Mo(110)-(2×1) with 0.5 ML of O in threefold hollow sites, C atom (bonded to O and Ru, and to 2 Mo of the surface) of intact adsorbed tricarbonyl(1,3-cyclohexadiene)ruthenium, adsorbed at an areal density of 0.89/nm²; r²SCAN on r²SCAN+rVV10 geometries (remark: at best metastable, as a reacted form is lower); ground-state QTAIM charge of C: 0.40 e; Bader charge of C with the core hole (hole charge included): -0.28 e; gain in QTAIM electron population of the adsorbate due to the core hole (exaggerates the charge transfer): 1.04
interstitial N at the coincidence interface of tetragonal MoSi2(110) with β-Si3N4(0001), 0.53 nm² of interface per solute atom, surface cell ratio 3:1, relative rotation 29.9°, residual Si3N4 strain 3.1% / 2.8%; DFT-r2SCAN (remark: this method missed its lab check; an idealized interface, with no sites tried inside the Si3N4; the fracture surfaces are metastable); change in ideal work of separation per segregant atom, Rice-Wang thermodynamic model, segregant on the MoSi2 fracture surface (negative if embrittling): -0.69 eV; ΔW_sep (solute on the MoSi2 fracture surface): -0.21 J/m^2
amorphous In-Zn oxide (In:Zn = 1:1), O atom (bonded to 1 In and 3 Zn at 1.92 to 2.35 Å), defect-free, quenched sample 2; LAK on r²SCAN geometries (remark: such values missed their lab check; a learned potential made the glass); ¹⁷O quadrupolar coupling constant C_Q: 3.66 MHz
the reaction SiH2Cl* → SiH2* + Cl* on Si-terminated ZrSi2(021) (axes c < a < b); harmonic transition-state theory on rev-vdW-DF2 (remark: this method missed its lab check on barriers; the barrier may be too low, as DFT didn't follow the whole path); log₁₀ of the forward rate constant kf (s⁻¹) at 200 °C: 9.3; log₁₀ of the forward rate constant kf (s⁻¹) at 300 °C: 9.8; log₁₀ of the forward rate constant kf (s⁻¹) at 400 °C: 10.1; log10 of the reverse rate constant in s⁻¹ at 300 °C, per site at unit coverages: 4.8
Ag_i in amorphous Ti47N33O20, relaxed from the largest voids, site-averaged; PBEsol on r²SCAN geometries (remark: not checked against measurements; a learned potential made the glass); insertion energy relative to bulk Ag: 2.23 eV
anion dissociation (PtCl4⁻ → PtCl3 + Cl⁻, gas phase); ωB97M-V//ωB97X-D3(BJ) (remark: not checked against measurements); 0 K dissociation energy: 3.42 eV
reaction Ta(N(CH3)2)2* → Ta(N(CH3)2)* + N(CH3)2* on Si-terminated TaSi2(10-12); RPBE//rev-vdW-DF2; transition-state energy relative to the adsorbed reactant: 0.54 eV
GaN (P63mc), threading edge (a-type) dislocation, Burgers vector 1/3⟨11-20⟩, line along [0001], glide plane (1-100), core structure: 8 ring, dipole array with cores 18 Å apart; DFT-r2SCAN (remark: the same calculation in HSE06 missed its lab check); topmost filled level measured from the top of the bulk valence band, at a bulk gap of 2.37 eV: 0.50 eV; lowest unoccupied level relative to the bulk VBM (bulk band gap 2.37 eV): 2.03 eV
silicon, Zr at an interstitial site, charge-state-specific ground-state geometry; DD-r²SCAN (remark: the spin is unsure); relaxation volume (charge state +2, electron reservoir at the VBM): 18.3 Å^3; relaxation volume at charge +2, Fermi level at the bottom of the conduction band: 12.9 Å^3; rate of change of the formation energy with equibiaxial tensile strain in (001), charge +2, Fermi level at the top of the valence band: -143 meV/%; rate of change of the formation energy with uniaxial-stress tensile strain along [110], q = +2, Fermi energy at the valence band edge, lowest value over orientations: -73 meV/%; max ∂E_form/∂ε for [110] uniaxial stress, tension positive, maximum taken over orientations, charge state q = +2, εF = VBM: -61 meV/%
La_i in amorphous WN, relaxed from the largest voids, site-averaged; DFT-r2SCAN (remark: not checked against measurements; a learned potential made the glass); insertion energy relative to bulk La: -1.48 eV
hexagonal Al3Y (P6_3/mmc), native Y interstitial; PBEsol + transition-state theory with r²SCAN vibrations (remark: the same calculation in r2SCAN missed its lab check on diffusion in compounds; a lower path may exist); log10 of the defect diffusion coefficient along the c axis in cm²/s at 300 °C: -15.2
gas-phase dissociative electron attachment e⁻ + BH3(SMe2) → BH2(SMe2) + H⁻; PBE0-D3(BJ)//ωB97X-D3(BJ) (remark: not checked against measurements); thermochemical threshold at 0 K: 3.26 eV
CHC(C)C* dissociation into CCC* and CH* on Ru(10-15); r²SCAN+rVV10//rev-vdW-DF2 (remark: not checked against measurements); reaction energy for separately adsorbed reactants and products: -0.93 eV
lone O adatom on free-standing phosphorene-like (puckered) monolayer SnSe; DFT-HSE06 (remark: the same atoms are lower as another defect; depends on the cell's size; not checked against measurements); binding energy of the free neutral atom to the sheet (positive if bound): 3.40 eV
4H-SiC(0001) with single-bilayer steps and hydrogen passivation everywhere but the reaction site, reaction Br* + H* → HBr(g) (recombinative desorption) at an atom of a step's edge and the lower terrace's nearest (C-Br and Si-H), surface cell area 2.62 nm²; RPBE//r²SCAN+rVV10 (remark: not checked against measurements; a state with two lone dangling bonds may have a lower, spin-polarized form); overall reaction energy, products separated: 1.91 eV
gas-phase silylation reaction MoBr4 + SiH4 → Mo(SiH3)Br3 + HBr; transition-state theory with Eckart tunneling on r²SCAN-D4//ωB97X-D3(BJ) (remark: not checked against measurements); log10 of the bimolecular rate constant in cm³/(molecule·s) at 100 °C (high-pressure limit): -28.9; log10 of the bimolecular rate constant in cm³/(molecule·s) at 200 °C (high-pressure limit): -25.4; log10 of the bimolecular rate constant in cm³/(molecule·s) at 300 °C (high-pressure limit): -23.0; log10 of the bimolecular rate constant in cm³/(molecule·s) at 400 °C (high-pressure limit): -21.3